Relaxed structures from a DFT study of these cases:
- In on Si's site with added H near the interface of HfO2 on Si(001)
- In on Si's site near the interface of HfO2 on Si(001)

They can include metastable forms and reference structures, such as a clean host or a free molecule. Learned potentials proposed many of the starting structures, and made any amorphous part.

A periodic cell (H5Hf39InO90Si103), relaxed in r2SCAN:
238
Lattice="10.8885 0 0 0 10.8885 0 -0.3885 -0.5417 31.6355" pbc="T T T"
O 1.343 9.35 0.148
O 1.209 4.145 0.248
Si 7.644 8.363 0.365
Si 0.168 10.473 0.403
Si 5.361 10.69 0.42
Si 2.415 3.061 0.528
Si -0.005 5.178 0.648
Si 7.458 3.17 0.71
Si 5.836 4.963 0.714
Si 2.401 8.212 0.672
Si 1.249 1.305 1.669
Si 9.332 9.461 1.676
Si 6.552 1.322 1.812
Si 9.319 4.009 1.91
Si 3.984 4.094 1.91
Si 6.71 6.781 1.884
Si 3.938 9.484 1.872
Si 1.156 6.737 1.954
Si 8.027 -0.031 3.089
Si 10.742 2.592 3.135
Si 2.567 0.007 3.164
Si 5.3 8.112 3.218
Si 10.641 8.141 3.182
Si 5.235 2.644 3.251
Si 2.603 5.434 3.257
Si 8.07 5.458 3.279
Si 9.371 1.287 4.523
Si 1.21 4.008 4.516
Si 6.642 4.045 4.545
Si 1.171 9.51 4.5
Si 6.685 9.507 4.512
Si 3.901 1.309 4.604
Si 3.929 6.792 4.61
Si 9.403 6.793 4.636
Si 10.719 -0.05 5.906
Si 5.316 -0.043 5.899
Si 2.556 2.689 5.93
Si 8.019 2.676 5.88
Si 5.288 5.396 5.928
Si 10.778 5.393 5.913
Si 2.535 8.161 5.901
Si 8.011 8.158 5.927
Si 9.379 4.041 7.235
Si 3.93 9.503 7.242
Si 1.195 1.321 7.256
Si 6.667 1.322 7.277
Si 3.924 4.046 7.302
Si 1.225 6.766 7.293
Si 6.655 6.774 7.256
Si 9.376 9.492 7.302
Si 2.578 -0.024 8.601
Si 5.304 2.681 8.647
Si 10.739 2.695 8.592
Si 8.031 5.414 8.592
Si 5.276 8.125 8.587
Si 8.02 -0.035 8.664
Si 2.58 5.416 8.676
Si 10.737 8.122 8.653
Si 3.914 1.317 9.995
Si 9.422 1.35 9.977
Si 1.181 4.031 9.996
Si 6.683 4.079 9.972
Si 9.373 6.739 10.003
Si 3.966 6.797 10.004
Si 1.246 9.5 9.976
Si 6.617 9.457 9.974
Si 5.262 -0.072 11.333
Si -0.085 -0.005 11.331
Si 8.075 2.731 11.302
Si 5.318 5.423 11.347
Si 7.966 8.075 11.335
Si 2.555 2.689 11.354
Si 10.741 5.4 11.389
Si 2.594 8.154 11.36
Si 6.67 1.352 12.519
Si 3.889 4.109 12.641
Si 9.395 9.47 12.554
Si 1.248 6.781 12.711
Si 1.258 1.323 12.792
Si 9.392 4.043 12.784
Si 6.649 6.727 12.801
Si 3.918 9.488 12.79
Si 8.03 0.009 13.752
Si 10.708 8.149 13.938
Si 2.643 5.439 14.067
Si 5.248 8.087 14.149
Si 2.579 -0.049 14.228
Si -0.068 2.727 14.151
In 5.307 2.69 14.177
Si 8.045 5.384 14.2
Si 9.291 1.291 15.231
Si 6.721 9.61 15.152
Si 9.51 6.775 15.388
Si 1.13 9.399 15.409
Si 1.363 4.088 15.519
Si 3.946 6.708 15.632
Si 3.902 1.207 15.742
Si 6.728 4.159 15.732
Si 8.127 8.32 16.426
Si 10.346 10.588 16.547
Si 7.856 2.402 16.713
Si 0.358 5.856 16.713
Si 2.005 7.612 16.651
Si 5.562 -0.058 16.788
Si 2.937 2.958 16.952
Si 5.181 5.221 17.145
O 9.187 9.477 17.206
O 6.996 7.632 17.334
O 6.771 1.141 17.427
O 4.086 4.008 17.608
O 10.59 0.422 18.015
H 8.596 2.704 17.963
H 2.179 8.069 18.05
O 5.123 9.871 18.056
O -0.031 5.417 18.225
H 7.188 1.011 18.391
O 2.356 2.432 18.405
O 5.701 5.799 18.599
Hf 5.974 7.972 19.036
Hf 9.225 10.186 19.291
O 7.717 8.943 19.42
Hf 0.973 1.405 19.461
O 3.894 7.891 19.597
O 1.646 10.307 19.574
O 7.903 0.841 19.688
Hf 3.655 9.976 19.742
O 10.546 2.837 19.795
O 8.551 6.152 19.868
O 4.299 1.05 19.953
O 5.932 3.015 20.044
Hf 10.089 4.869 19.959
Hf 3.899 3.172 20.19
O 10.113 8.727 20.307
O 2.452 4.57 20.503
Hf 6.798 4.959 20.464
O 8.47 3.762 20.622
O 5.456 9.726 20.683
O 10.387 0.383 20.757
Hf 6.178 0.875 20.838
O 6.496 7.139 20.787
O 2.025 1.953 21.097
O 4.786 5.062 21.073
Hf 3.316 6.613 21.15
Hf 8.362 7.853 21.193
Hf 9.204 2.03 21.384
O 0.311 5.282 21.547
Hf 0.834 9.576 21.491
O 1.499 7.653 21.593
O 2.933 10.062 21.658
O 7.623 9.925 21.881
O 7.311 1.921 22.174
O 3.996 2.884 22.24
Hf 1.636 3.82 22.295
O 9.115 6.352 22.438
O 4.39 7.66 22.357
O 6.883 4.936 22.506
O 10.605 2.835 22.568
O 5.208 0.483 22.692
Hf 3.154 0.878 22.766
Hf 5.676 9.099 22.775
O 3.002 5.436 22.945
O 10.165 8.742 22.855
Hf 0.138 6.768 23.014
Hf 4.989 4.529 23.23
O 1.048 -0.22 23.254
O 7.4 7.978 23.255
O 9.196 0.78 23.425
O 1.996 2.277 23.696
Hf 8.603 9.764 23.73
Hf 7.816 6.008 24.033
Hf 0.175 1.486 24.114
Hf 6.79 1.491 24.111
O 0.839 5.045 24.069
O 5.967 3.24 24.383
O 1.619 7.739 24.357
O 6.667 10.36 24.438
O 3.268 -0.219 24.525
O 5.709 6.002 24.518
O 4.94 8.609 24.765
O 9.92 6.666 24.854
Hf 2.6 5.998 24.964
O 3.655 4.248 25.102
O 8.53 4.425 25.227
Hf 1.641 9.579 25.295
O 5.143 1.345 25.625
O 0.233 2.87 25.558
O 8.854 9.626 25.717
O 0.696 0.403 25.803
O 7.991 1.523 25.782
Hf 10.502 4.815 25.786
O 7.635 7.056 25.847
Hf 4.761 10.29 25.916
Hf 5.659 7.269 26.104
Hf 4.374 3.001 26.425
O 3.648 6.842 26.494
O 1.399 5.671 26.56
Hf 9.393 7.78 26.586
O 0.335 8.712 26.744
O 3.037 9.495 26.805
Hf 7.793 3.293 26.873
O 5.937 4.192 26.894
O 6.212 9.208 27.057
Hf 7.998 -0.129 27.327
Hf 0.469 1.834 27.38
O 2.498 2.701 27.353
O 9.769 3.395 27.374
O 9.879 6.003 27.523
O 9.807 0.508 27.881
O 4.478 0.329 27.957
O 7.087 1.705 28.036
Hf 2.337 6.685 28.136
O 6.109 6.739 28.11
O 8.883 8.91 28.227
O 1.423 0.229 28.556
O 3.672 5.293 28.68
Hf -0.081 9.73 28.704
O 4.729 2.958 28.761
O 7.818 4.332 28.753
Hf 3.113 9.939 28.84
Hf 5.851 4.898 28.884
Hf 10.09 4.64 29.036
O 1.626 8.474 29.013
O 0.526 2.985 29.104
O 6.918 -0.441 29.199
Hf 2.501 3.629 29.166
O 1.197 5.381 29.19
O 4.353 8.422 29.228
Hf 6.343 8.48 29.189
Hf 5.624 1.172 29.295
O 7.485 7.341 30.47
O 10.207 10.246 30.525
O 4.408 -0.058 30.64
O 2.789 2.412 30.727
O 5.356 4.868 30.796
H 7.273 2.3 30.861
O 9.771 5.125 30.925
H 2.664 6.998 31.147
O 6.082 8.995 31.552

A periodic cell (H5Hf39InO90Si103), relaxed in r2SCAN:
238
Lattice="10.8885 0 0 0 10.8885 0 -0.3885 -0.5417 31.6355" pbc="T T T"
O 1.326 9.355 0.139
O 1.199 4.157 0.237
Si 7.637 8.367 0.372
Si 0.153 10.479 0.402
Si 5.351 10.693 0.411
Si 2.396 3.065 0.535
Si 10.867 5.184 0.639
Si 7.44 3.175 0.711
Si 5.82 4.968 0.717
Si 2.385 8.218 0.668
Si 1.229 1.312 1.672
Si 9.319 9.471 1.68
Si 6.534 1.327 1.81
Si 9.304 4.017 1.906
Si 3.966 4.103 1.911
Si 1.136 6.745 1.949
Si 6.692 6.788 1.885
Si 3.923 9.492 1.864
Si 8.01 -0.022 3.091
Si 10.723 2.602 3.137
Si 2.553 0.015 3.161
Si 5.282 8.123 3.216
Si 10.626 8.149 3.182
Si 5.218 2.652 3.25
Si 2.583 5.444 3.255
Si 8.054 5.465 3.277
Si 9.351 1.298 4.525
Si 1.191 4.018 4.517
Si 6.624 4.054 4.544
Si 1.155 9.52 4.499
Si 6.667 9.517 4.513
Si 3.881 1.319 4.604
Si 3.91 6.803 4.607
Si 9.385 6.803 4.636
Si 5.296 -0.032 5.899
Si 10.702 -0.039 5.905
Si 2.537 2.699 5.931
Si 7.999 2.687 5.882
Si 5.27 5.408 5.926
Si 10.76 5.404 5.914
Si 2.518 8.172 5.902
Si 7.992 8.168 5.928
Si 9.359 4.053 7.236
Si 3.91 9.515 7.243
Si 1.175 1.332 7.258
Si 6.645 1.334 7.278
Si 3.905 4.059 7.302
Si 1.206 6.779 7.294
Si 6.635 6.785 7.258
Si 9.357 9.505 7.301
Si 2.559 -0.012 8.603
Si 5.283 2.695 8.649
Si 10.717 2.707 8.594
Si 8.011 5.425 8.595
Si 5.257 8.139 8.588
Si 8 -0.022 8.663
Si 2.561 5.43 8.676
Si 10.718 8.136 8.654
Si 3.891 1.333 9.996
Si 9.395 1.367 9.978
Si 1.159 4.046 9.996
Si 6.662 4.09 9.976
Si 3.947 6.81 10.005
Si 9.353 6.754 10.002
Si 1.225 9.513 9.978
Si 6.597 9.473 9.976
Si -0.114 0.01 11.328
Si 5.247 -0.049 11.334
Si 8.05 2.745 11.314
Si 5.298 5.436 11.35
Si 7.943 8.086 11.335
Si 2.529 2.705 11.355
Si 10.719 5.415 11.389
Si 2.577 8.168 11.361
Si 6.645 1.371 12.539
Si 3.869 4.118 12.642
Si 9.368 9.486 12.552
Si 1.231 6.792 12.711
Si 1.218 1.346 12.787
Si 9.366 4.068 12.791
Si 6.631 6.737 12.804
Si 3.9 9.513 12.782
Si 8.006 0.016 13.764
Si 10.688 8.164 13.927
Si 2.625 5.447 14.069
Si 5.236 8.111 14.136
Si 2.549 -0.02 14.204
Si -0.105 2.747 14.16
In 5.279 2.715 14.203
Si 8.017 5.396 14.22
Si 9.245 1.32 15.243
Si 6.685 9.629 15.169
Si 9.493 6.799 15.386
Si 1.119 9.42 15.381
Si 1.34 4.096 15.53
Si 3.937 6.736 15.609
Si 3.857 1.202 15.738
Si 6.731 4.155 15.767
Si 8.14 8.372 16.423
Si 10.36 -0.252 16.514
Si 2.001 7.644 16.629
Si 0.357 5.89 16.698
Si 5.559 0.003 16.808
Si 7.744 2.304 16.769
Si 2.943 2.978 16.952
Si 5.172 5.274 17.131
O 9.206 9.531 17.197
O 6.63 1.173 17.359
O 7.069 7.705 17.41
O 4.055 4.079 17.574
O 10.637 0.479 17.985
H 8.511 2.664 17.994
H 2.173 8.106 18.028
O 5.1 9.882 18.075
O -0.005 5.459 18.227
O 2.454 2.422 18.448
O 5.671 5.911 18.581
H 6.39 2.688 19.01
Hf 5.96 8.031 19.039
Hf 9.253 10.268 19.247
Hf 0.987 1.429 19.454
O 7.674 9.113 19.481
O 1.677 10.333 19.548
O 5.957 3.285 19.633
O 3.85 7.891 19.61
Hf 3.659 9.995 19.722
O 10.579 2.881 19.815
O 8.086 0.923 19.878
Hf 10.108 4.9 19.94
O 8.6 6.246 19.853
O 4.521 1.021 20.019
Hf 3.907 3.14 20.208
O 10.119 8.784 20.251
Hf 6.841 5.11 20.441
O 2.464 4.523 20.501
O 8.455 3.826 20.592
O 5.387 9.553 20.743
O 10.473 0.418 20.771
O 6.537 7.186 20.799
Hf 6.356 0.491 20.896
O 4.813 5.005 21.034
O 2.122 1.951 21.072
Hf 3.283 6.569 21.116
Hf 8.428 7.905 21.189
Hf 9.156 2.059 21.35
O 0.33 5.294 21.531
Hf 0.833 9.596 21.473
O 1.495 7.654 21.582
O 2.918 10.084 21.652
O 7.54 9.927 21.937
O 7.229 1.91 22.115
O 4.132 2.823 22.231
Hf 1.608 3.798 22.289
O 9.114 6.35 22.419
O 4.37 7.538 22.38
O 6.886 4.981 22.48
O -0.273 2.826 22.567
O 5.249 0.356 22.733
Hf 3.225 0.863 22.761
O 10.092 8.729 22.779
Hf 5.633 8.966 22.845
O 3.006 5.367 22.927
Hf 0.137 6.768 23.008
Hf 5.023 4.51 23.222
O 1.003 -0.289 23.284
O 7.415 7.976 23.288
O 9.15 0.782 23.402
O 2.013 2.243 23.658
Hf 8.582 9.76 23.779
O 0.835 5.032 24.05
Hf 7.828 6.005 24.036
Hf 0.176 1.459 24.085
Hf 6.775 1.478 24.079
O 1.617 7.716 24.346
O 6.079 3.269 24.365
O 3.267 -0.248 24.514
O 5.721 5.997 24.524
O 6.681 10.344 24.541
O 9.921 6.661 24.842
O 4.917 8.581 24.782
Hf 2.61 5.969 24.944
O 3.679 4.217 25.099
O 8.542 4.425 25.211
Hf 1.642 9.563 25.291
O 0.241 2.847 25.533
O 5.092 1.374 25.561
O 8.91 9.615 25.724
O 0.696 0.389 25.798
O 7.986 1.511 25.764
Hf 10.507 4.789 25.772
O 7.641 7.05 25.858
Hf 4.778 10.299 25.907
Hf 5.661 7.244 26.134
Hf 4.34 2.981 26.463
O 1.403 5.642 26.537
O 3.643 6.816 26.485
Hf 9.408 7.753 26.598
O 0.353 8.677 26.75
Hf 7.772 3.282 26.83
O 3.051 9.484 26.795
O 5.914 4.18 26.893
O 6.207 9.185 27.06
Hf 7.994 -0.137 27.313
O 9.754 3.369 27.344
Hf 0.453 1.816 27.366
O 2.472 2.694 27.366
O 9.882 5.973 27.509
O 4.483 0.338 27.928
O 9.798 0.49 27.876
O 7.073 1.694 28.008
Hf 2.317 6.665 28.122
O 6.104 6.722 28.125
O 8.885 8.891 28.224
O 1.419 0.216 28.545
O 7.812 4.313 28.733
O 3.652 5.277 28.677
Hf -0.081 9.719 28.711
O 4.718 2.946 28.77
Hf 3.116 9.928 28.819
Hf 5.842 4.877 28.888
Hf 10.056 4.608 29.025
O 1.634 8.464 29.01
O 0.494 2.966 29.1
O 6.924 -0.445 29.186
Hf 2.464 3.623 29.181
O 1.173 5.366 29.173
O 4.363 8.428 29.228
Hf 6.351 8.475 29.197
Hf 5.627 1.165 29.289
O 7.49 7.342 30.478
O 10.196 10.251 30.52
O 4.41 -0.056 30.623
O 2.767 2.404 30.732
O 5.349 4.868 30.794
H 7.244 2.306 30.857
O 9.755 5.117 30.91
H 2.646 7.001 31.144
O 6.077 9 31.543

A periodic cell (H5Hf39InO90Si103, charge +1, net moment 1 μB), relaxed in HSE06:
238
Lattice="10.8885 0 0 0 10.8885 0 -0.3885 -0.5417 31.6355" pbc="T T T"
O 1.336 9.348 0.181
O 1.186 4.125 0.296
Si 7.641 8.379 0.383
Si 0.167 10.477 0.403
Si 5.37 10.707 0.432
Si 2.408 3.063 0.538
Si 7.455 3.175 0.748
Si 5.837 4.961 0.73
Si 10.875 5.178 0.654
Si 2.398 8.217 0.69
Si 1.242 1.306 1.675
Si 9.331 9.47 1.683
Si 6.548 1.327 1.838
Si 9.31 4.019 1.927
Si 3.978 4.094 1.917
Si 6.702 6.788 1.89
Si 3.936 9.496 1.876
Si 1.149 6.736 1.96
Si 8.023 -0.031 3.096
Si 10.733 2.592 3.134
Si 2.556 0.008 3.164
Si 5.287 8.115 3.216
Si 10.63 8.14 3.178
Si 5.221 2.644 3.257
Si 2.594 5.432 3.256
Si 8.055 5.464 3.283
Si 9.36 1.29 4.519
Si 1.199 4.005 4.507
Si 6.627 4.047 4.537
Si 1.158 9.508 4.489
Si 6.674 9.506 4.505
Si 3.885 1.308 4.601
Si 3.916 6.793 4.601
Si 9.391 6.797 4.631
Si 10.704 -0.056 5.892
Si 5.298 -0.05 5.886
Si 2.538 2.686 5.92
Si 7.999 2.673 5.866
Si 5.272 5.394 5.914
Si 10.765 5.39 5.897
Si 2.515 8.156 5.887
Si 7.996 8.159 5.917
Si 1.179 1.311 7.234
Si 9.36 4.04 7.208
Si 6.641 6.769 7.233
Si 3.908 9.494 7.22
Si 6.645 1.317 7.254
Si 3.905 4.044 7.28
Si 1.206 6.763 7.274
Si 9.358 9.491 7.286
Si 2.55 -0.042 8.578
Si 7.994 -0.038 8.643
Si 5.277 2.672 8.621
Si 10.712 2.684 8.556
Si 8.019 5.413 8.567
Si 5.253 8.112 8.557
Si 10.715 8.115 8.637
Si 2.56 5.409 8.655
Si 9.401 1.341 9.942
Si 1.14 4.03 9.948
Si 6.662 4.072 9.921
Si 6.599 9.437 9.934
Si 3.882 1.306 9.954
Si 9.354 6.735 9.982
Si 3.94 6.793 9.973
Si 1.215 9.489 9.956
Si 5.221 -0.102 11.289
Si -0.129 -0.016 11.31
Si 2.484 2.653 11.305
Si 8.079 2.764 11.26
Si 5.318 5.419 11.305
Si 2.572 8.143 11.336
Si 7.936 8.067 11.316
Si 10.723 5.39 11.367
Si 6.735 1.282 12.39
Si 3.823 4.117 12.516
Si 9.366 9.452 12.532
Si 1.247 6.75 12.678
Si 1.189 1.311 12.774
Si 9.379 4.048 12.773
Si 6.621 6.723 12.776
Si 3.881 9.479 12.767
Si 8.001 -0.015 13.793
In 5.033 2.344 13.929
Si 10.689 8.122 13.923
Si 2.642 5.393 14.076
Si 5.216 8.074 14.108
Si 2.494 -0.083 14.187
Si -0.125 2.713 14.151
Si 8.055 5.422 14.171
H 5.617 3.987 14.813
Si 6.657 9.579 15.141
Si 9.226 1.302 15.26
Si 9.487 6.795 15.397
Si 1.074 9.383 15.398
Si 1.313 4.078 15.496
Si 3.921 6.72 15.592
Si 3.784 1.135 15.74
Si 6.766 4.249 15.777
Si 8.095 8.345 16.447
Si 1.983 7.605 16.624
Si 10.308 10.597 16.556
Si 7.653 2.258 16.739
Si 0.335 5.853 16.708
Si 5.519 -0.065 16.773
Si 2.905 2.979 16.924
Si 5.151 5.293 17.151
O 9.155 9.498 17.189
O 6.578 1.117 17.262
O 6.979 7.643 17.345
O 4.091 4.027 17.44
H 8.369 2.787 17.924
O 10.595 0.426 18.002
H 2.22 8.039 18.017
O 5.048 9.853 18.008
O -0.046 5.402 18.202
O 2.366 2.447 18.364
O 5.643 5.831 18.6
Hf 5.976 8.014 19.08
Hf 9.229 10.245 19.317
O 7.734 8.98 19.418
Hf 1.003 1.422 19.48
O 1.681 10.327 19.535
O 3.898 7.915 19.606
Hf 3.676 10.009 19.747
O 10.56 2.844 19.783
O 8.075 0.902 19.892
O 8.567 6.148 19.862
O 4.341 1.07 19.95
Hf 10.103 4.864 19.978
O 5.969 3.038 20.061
Hf 3.944 3.178 20.274
O 10.122 8.764 20.305
O 2.495 4.582 20.521
Hf 6.833 4.967 20.519
O 5.497 9.734 20.645
O 8.509 3.784 20.683
O 10.49 0.395 20.774
Hf 6.245 0.893 20.807
O 6.529 7.144 20.791
O 2.087 1.987 21.084
O 4.82 5.07 21.113
Hf 3.335 6.63 21.168
Hf 8.396 7.872 21.197
Hf 9.207 2.013 21.401
O 0.34 5.289 21.547
Hf 0.85 9.59 21.489
O 1.516 7.659 21.592
O 2.936 10.085 21.646
O 7.637 9.899 21.895
O 7.309 1.936 22.212
O 4.043 2.885 22.282
Hf 1.653 3.832 22.313
O 9.137 6.363 22.43
O 4.413 7.689 22.353
O 6.908 4.93 22.544
O -0.224 2.835 22.564
O 5.234 0.468 22.665
Hf 3.185 0.87 22.778
O 10.182 8.748 22.844
Hf 5.711 9.113 22.779
O 3.029 5.459 22.958
Hf 0.157 6.78 23.013
O 1.078 -0.227 23.27
Hf 5.007 4.551 23.266
O 7.434 7.981 23.27
O 9.243 0.777 23.397
O 2.033 2.275 23.694
Hf 8.624 9.775 23.735
Hf 7.849 6.025 24.047
Hf 0.207 1.495 24.104
Hf 6.765 1.499 24.125
O 0.862 5.061 24.072
O 1.624 7.749 24.359
O 6.693 10.368 24.432
O 3.3 -0.244 24.515
O 5.945 3.249 24.451
O 5.748 6.011 24.534
O 4.984 8.606 24.774
O 9.934 6.667 24.852
Hf 2.609 6.022 24.97
O 3.669 4.279 25.103
O 8.555 4.431 25.239
Hf 1.657 9.593 25.287
O 5.132 1.329 25.62
O 0.253 2.874 25.556
O 8.874 9.625 25.72
O 0.728 0.416 25.802
O 7.993 1.526 25.775
Hf 10.523 4.816 25.787
O 7.662 7.057 25.865
Hf 4.78 10.276 25.922
Hf 5.687 7.267 26.121
Hf 4.407 3.018 26.398
O 3.665 6.854 26.501
O 1.417 5.682 26.565
Hf 9.42 7.783 26.589
O 0.352 8.729 26.748
O 3.054 9.503 26.803
Hf 7.82 3.296 26.878
O 5.961 4.192 26.919
O 6.233 9.2 27.066
Hf 8.031 -0.127 27.33
O 2.533 2.708 27.344
Hf 0.502 1.839 27.372
O 9.797 3.401 27.375
O 9.908 6.004 27.526
O 9.838 0.511 27.876
O 4.512 0.314 27.962
O 7.119 1.701 28.038
Hf 2.356 6.678 28.139
O 6.125 6.737 28.129
O 8.916 8.918 28.225
O 1.448 0.23 28.56
O 3.697 5.291 28.685
Hf -0.055 9.736 28.697
O 4.752 2.951 28.776
O 7.841 4.328 28.757
Hf 3.131 9.939 28.825
Hf 5.872 4.89 28.897
Hf 10.12 4.639 29.034
O 1.652 8.473 29.01
O 0.559 2.991 29.094
O 6.948 -0.443 29.2
Hf 2.534 3.625 29.159
O 1.228 5.374 29.198
Hf 6.361 8.486 29.187
Hf 5.654 1.166 29.286
O 4.381 8.445 29.253
O 7.486 7.361 30.497
O 10.226 10.248 30.529
O 4.444 -0.029 30.662
O 2.782 2.43 30.748
O 5.37 4.846 30.813
H 7.289 2.302 30.908
O 9.785 5.116 30.927
H 2.663 7.003 31.171
O 6.093 9.015 31.597

A periodic cell (H5Hf39InO90Si103), relaxed in HSE06:
238
Lattice="10.8885 0 0 0 10.8885 0 -0.3885 -0.5417 31.6355" pbc="T T T"
O 1.33 9.362 0.168
O 1.189 4.151 0.272
Si 7.633 8.381 0.392
Si 0.157 10.485 0.412
Si 5.357 10.704 0.431
Si 2.391 3.07 0.558
Si 5.822 4.971 0.737
Si 10.864 5.186 0.654
Si 2.383 8.228 0.7
Si 7.437 3.183 0.753
Si 1.225 1.317 1.691
Si 9.32 9.481 1.694
Si 6.532 1.331 1.84
Si 9.302 4.028 1.93
Si 3.964 4.108 1.928
Si 6.688 6.798 1.899
Si 3.924 9.505 1.885
Si 1.131 6.749 1.966
Si 8.011 -0.017 3.108
Si 2.55 0.023 3.178
Si 10.721 2.608 3.152
Si 5.279 8.13 3.231
Si 10.62 8.155 3.195
Si 5.212 2.657 3.268
Si 2.58 5.449 3.269
Si 8.049 5.476 3.291
Si 9.349 1.305 4.538
Si 1.189 4.023 4.528
Si 1.151 9.525 4.508
Si 6.666 9.521 4.525
Si 3.876 1.326 4.62
Si 6.62 4.061 4.553
Si 3.906 6.81 4.618
Si 9.38 6.811 4.649
Si 5.293 -0.028 5.906
Si 10.699 -0.035 5.912
Si 2.532 2.706 5.942
Si 7.994 2.693 5.888
Si 5.266 5.412 5.932
Si 10.756 5.409 5.92
Si 2.512 8.177 5.908
Si 7.988 8.174 5.938
Si 9.354 4.058 7.238
Si 3.906 9.519 7.246
Si 1.171 1.336 7.262
Si 6.641 1.339 7.282
Si 3.901 4.065 7.307
Si 1.202 6.783 7.298
Si 6.631 6.789 7.262
Si 9.353 9.511 7.307
Si 2.554 -0.01 8.602
Si 5.278 2.698 8.649
Si 10.711 2.71 8.592
Si 8.007 5.428 8.594
Si 5.251 8.142 8.587
Si 7.995 -0.017 8.665
Si 2.556 5.434 8.677
Si 10.713 8.139 8.654
Si 3.887 1.335 9.992
Si 9.391 1.37 9.976
Si 1.153 4.048 9.99
Si 6.659 4.093 9.973
Si 3.943 6.814 10.002
Si 9.349 6.756 9.998
Si 1.22 9.516 9.975
Si 6.592 9.476 9.971
Si -0.119 0.012 11.322
Si 5.241 -0.048 11.327
Si 2.52 2.704 11.344
Si 8.047 2.748 11.307
Si 5.292 5.438 11.341
Si 7.937 8.087 11.326
Si 10.714 5.416 11.382
Si 2.571 8.171 11.354
Si 6.642 1.372 12.527
Si 9.361 9.486 12.54
Si 3.861 4.117 12.625
Si 1.226 6.792 12.699
Si 1.212 1.347 12.778
Si 9.362 4.07 12.782
Si 6.627 6.739 12.793
Si 3.894 9.516 12.774
Si 8 0.016 13.751
Si 10.681 8.164 13.909
Si -0.111 2.746 14.148
Si 2.617 5.444 14.05
Si 5.23 8.112 14.12
Si 2.541 -0.021 14.193
In 5.27 2.715 14.182
Si 8.013 5.399 14.205
Si 9.239 1.319 15.229
Si 6.678 9.63 15.155
Si 9.489 6.803 15.369
Si 1.11 9.416 15.364
Si 1.336 4.096 15.511
Si 3.929 6.73 15.582
Si 3.854 1.204 15.716
Si 6.719 4.157 15.74
Si 8.136 8.377 16.407
Si 10.353 -0.256 16.502
Si 1.994 7.633 16.599
Si 7.729 2.306 16.741
Si 0.348 5.885 16.676
Si 5.549 0.004 16.792
Si 2.941 2.981 16.934
Si 5.164 5.278 17.108
O 9.2 9.533 17.185
O 6.618 1.177 17.329
O 7.068 7.72 17.399
O 4.051 4.083 17.54
O 10.637 0.468 17.974
H 8.49 2.665 17.969
H 2.184 8.087 17.997
O 5.094 9.893 18.067
O -0.022 5.455 18.202
O 2.454 2.425 18.43
O 5.664 5.917 18.555
H 6.376 2.706 18.997
Hf 5.961 8.033 19.028
Hf 9.253 10.264 19.238
Hf 0.991 1.428 19.44
O 7.68 9.103 19.484
O 1.683 10.34 19.542
O 5.948 3.293 19.628
O 3.851 7.901 19.606
Hf 3.666 10 19.725
O 10.58 2.877 19.806
O 8.086 0.91 19.88
Hf 10.11 4.896 19.924
O 8.605 6.239 19.863
O 4.526 1.025 20.032
Hf 3.902 3.144 20.214
O 10.116 8.79 20.254
Hf 6.841 5.109 20.443
O 2.467 4.532 20.506
O 8.458 3.823 20.578
O 5.392 9.556 20.74
O 10.478 0.42 20.753
O 6.539 7.177 20.778
Hf 6.358 0.489 20.905
O 4.814 5.006 21.035
O 2.125 1.961 21.056
Hf 3.289 6.576 21.118
Hf 8.424 7.901 21.185
Hf 9.161 2.059 21.335
O 0.322 5.291 21.525
Hf 0.831 9.596 21.468
O 1.493 7.655 21.582
O 2.913 10.091 21.646
O 7.534 9.922 21.944
O 7.243 1.9 22.121
O 4.122 2.83 22.23
Hf 1.604 3.803 22.286
O 9.113 6.357 22.427
O 4.374 7.544 22.377
O 6.886 4.98 22.479
O -0.272 2.817 22.559
O 5.247 0.359 22.733
Hf 3.222 0.865 22.755
O 10.094 8.729 22.777
O 3.007 5.375 22.925
Hf 5.633 8.972 22.852
Hf 0.133 6.769 23.006
Hf 5.021 4.515 23.223
O 1.009 -0.288 23.28
O 7.411 7.973 23.281
O 9.16 0.77 23.411
O 2.009 2.242 23.644
Hf 8.579 9.755 23.778
O 0.838 5.036 24.047
Hf 7.829 6.002 24.04
Hf 0.177 1.458 24.079
Hf 6.769 1.476 24.085
O 1.612 7.715 24.347
O 6.058 3.259 24.36
O 3.275 -0.252 24.509
O 5.732 5.993 24.528
O 6.678 10.341 24.531
O 9.921 6.652 24.844
O 4.925 8.575 24.789
Hf 2.605 5.971 24.941
O 3.682 4.226 25.095
O 8.543 4.421 25.222
Hf 1.645 9.567 25.285
O 0.239 2.842 25.531
O 5.094 1.367 25.576
O 8.9 9.606 25.725
O 0.706 0.392 25.79
O 7.972 1.505 25.773
Hf 10.508 4.785 25.773
O 7.645 7.049 25.858
Hf 4.78 10.292 25.909
Hf 5.668 7.238 26.14
Hf 4.345 2.987 26.455
O 1.407 5.641 26.535
O 3.644 6.812 26.484
Hf 9.416 7.751 26.595
O 0.35 8.688 26.743
Hf 7.784 3.274 26.848
O 3.054 9.487 26.79
O 5.924 4.162 26.906
O 6.205 9.172 27.063
Hf 8.008 -0.144 27.322
O 9.769 3.373 27.348
Hf 0.466 1.812 27.362
O 2.484 2.69 27.367
O 9.893 5.971 27.511
O 4.499 0.318 27.937
O 9.814 0.485 27.874
O 7.1 1.685 28.031
Hf 2.326 6.649 28.12
O 6.103 6.712 28.135
O 8.902 8.892 28.221
O 1.428 0.207 28.543
O 7.819 4.307 28.736
O 3.661 5.26 28.677
Hf -0.072 9.716 28.712
O 4.726 2.93 28.776
Hf 3.121 9.92 28.81
Hf 5.844 4.862 28.899
Hf 10.07 4.606 29.029
O 1.642 8.452 28.995
O 0.506 2.963 29.094
O 6.932 -0.46 29.183
Hf 2.473 3.611 29.187
O 1.188 5.352 29.175
O 4.366 8.43 29.24
Hf 6.347 8.468 29.204
Hf 5.64 1.15 29.291
O 7.482 7.357 30.501
O 10.216 10.247 30.527
O 4.432 -0.046 30.64
O 2.756 2.415 30.755
O 5.362 4.843 30.808
H 7.246 2.311 30.901
O 9.771 5.107 30.914
H 2.645 7.014 31.176
O 6.079 9.011 31.57
